At the TASK level, an N vacancy near the interface of Si3N4 on the polar faces of GaN (1.4 Å into the GaN from interface 1, the Ga face, (0001), of GaN against Si3N4, at a site bonded to 4 Ga) (remark: one site in one model; the same calculation in HSE06 missed its lab check) shows an effective electron correlation energy, U_eff, of the defect in charge state +2 of -0.24 eV, an effective electron correlation energy, U_eff, of the defect in charge state +1 of 2.81 eV and an effective electron correlation energy, U_eff, of the defect in charge state 0 of 0.19 eV.
According to r²SCAN, an interstitially incorporated O2 molecule in amorphous InGaZnO4 prepared by melt quenching at 270 K/ps (at a site beside a void where it rests at charge 0 as a triplet O2 molecule, with O bonded to In at 2.57 Å, and O bonded to no metal) (remark: a learned potential made the glass; not checked against measurements, and a related check on crystals missed; one site in one model) has a U_eff of 0.36 eV.